DFT results

We ran LAK on r²SCAN geometries on an In atom (neighbours O at 2.02, 2.03, 2.09 and 2.11 Å; nearest metal Zn at 2.97 Å; 2.18 Å from the defect) at an O vacancy (charge +2; the missing O was bonded to 2 In and 1 Zn; nearest metals In at 2.2 Å, Zn at 2.3 Å, In at 2.4 Å, Ga at 3.2 Å and In at 3.5 Å) in low-density non-crystalline InGaZnO4 (mass density 4.75 g/cm³) (remark: such values missed their lab check, which had only other elements; a learned potential made the glass; includes a lasting rearrangement of the glass) and found that its quadrupole coupling C_Q of ¹¹⁵In is 320 MHz and its field-gradient asymmetry η is 0.53.
When an In atom (bonded to 5 O and 1 H; to 6 O without the defect; 2.17 Å from the defect) at an O vacancy holding two H (charge 0; as two H on metals; the missing O was bonded to 2 In and 2 Zn; nearest metals Zn at 1.9 Å, In at 2.1 Å, In at 2.2 Å, Zn at 3.0 Å and Zn at 3.3 Å) in amorphous In-Zn-O with In:Zn = 1:2 is calculated with LAK on r²SCAN geometries (remark: such values missed their lab check, which had only other elements; a learned potential made the glass), the quadrupole coupling C_Q of ¹¹⁵In is 119 MHz.
When an In atom (bonded to 5 O at 2.13 to 2.31 Å) in amorphous indium gallium zinc oxide with an atomic ratio of In:Ga:Zn = 2:1:1 (quenched, defect-free, sample ID 5) is calculated with HSE06 on r²SCAN geometries (remark: such values missed their lab check, which had only other elements; a learned potential made the glass), the quadrupole coupling C_Q of ¹¹⁵In is 107 MHz.
When an In atom (with a share of the trapped electrons; neighbours O at 2.18, 2.19, 2.22, 2.23 and 2.37 Å; nearest metal In at 2.79 Å; 2.87 Å from the defect) at interstitial H (charge -1; as a hydroxyl; nearest metals Zn at 2.4 Å, Zn at 2.5 Å, In at 2.8 Å, In at 2.9 Å and In at 2.9 Å) in amorphous In-Ga-Zn oxide (In:Ga:Zn = 2:2:1) is calculated with HSE06 on r²SCAN geometries (remark: such values missed their lab check, which had only other elements; a learned potential made the glass; metals trap two of the electrons, and in HSE06 such forms are almost never as stable as charge +1; includes a lasting rearrangement of the glass), the quadrupole coupling C_Q of ¹¹⁵In is -188 MHz and the field-gradient asymmetry η is 0.61.